{"compound": "Sr2LaMn3O7", "space_group": "Pmmm", "method": "PBE+U", "net magnetic moment [μB/atom]": 1.0}
{"compound": "gamma-nickel", "method": "GGA-PBE", "remark": "doubtful", "net magnetic moment [μB/atom]": 0.6, "lab value": "saturation moment per atom 0.6 μB (bulk value)"}
{"compound": "Co3Fe", "space_group": "Pm-3m, no. 221", "method": "GGA-PBEsol", "net magnetic moment [μB/atom]": 1.9}
{"compound": "TiCoCu2", "space_group": "Pmmm, no. 47", "system": "-0.75% uniaxial strain parallel to [100]", "method": "WC", "net magnetic moment [μB/atom]": 0.1}
{"compound": "Mn2NCl", "space_group": "P3m1, no. 156", "system": "fixed Co2NCl cell", "method": "GGA-PBE", "net magnetic moment [μB/atom]": 0.7}
{"compound": "cobalt metal (Co)", "space_group": "Fm-3m, no. 225", "method": "PBE+rVV10L", "net magnetic moment [μB/atom]": 1.7, "lab value": "saturation moment per atom 1.7 μB (fcc, bulk phase value)"}
{"compound": "RbNi2O3", "space_group": "P-1, no. 2", "method": "r²SCAN", "net magnetic moment [μB/atom]": 0.1}
{"compound": "TiNbO4", "space_group": "I-4m2, no. 119", "system": "(001) biaxial strain, ε = +0.8%", "method": "PW91", "net magnetic moment [μB/atom]": 0.1}